First-principles data

| formula | case | functional | remark | mean static electronic polarisability [Å³] |
|---|---|---|---|---|
| gaseous As(SMe)3 | name: tris(methanethiolato)arsine | ωB97M-V without VV10//ωB97X-D3(BJ) | not checked against measurements | 20.5 |
| gaseous NbO(OH)(OiPr)2 | name: hydroxodiisopropoxooxoniobium | ωB97M-V without VV10//ωB97X-D3(BJ) | not checked against measurements | 19.2 |